AgMnF4 in P21/c was studied in r2SCAN+U, where its RMS atomic displacement (Ag, a axis, 298 K) equals 0.184 Å, its rms displacement of Ag along the b axis at 298 K equals 0.172 Å, its u_rms of Ag along c at 298 K equals 0.153 Å, its RMS atomic displacement (Mn, a axis, 298 K) equals 0.103 Å, its rms displacement of Mn along the b axis at 298 K equals 0.089 Å and its u_rms of Mn along c at 298 K equals 0.094 Å.
BaSr2GaO4F in I4/mcm was studied in r2SCAN meta-GGA, where its single-axis rms displacement u_rms (Ba, 298 K) equals 0.085 Å, its single-axis rms displacement u_rms (Sr, 298 K) equals 0.075 Å, its single-axis rms displacement u_rms (Ga, 298 K) equals 0.067 Å, its single-axis rms displacement u_rms (O, 298 K) equals 0.095 Å and its single-axis rms displacement u_rms (F, 298 K) equals 0.098 Å.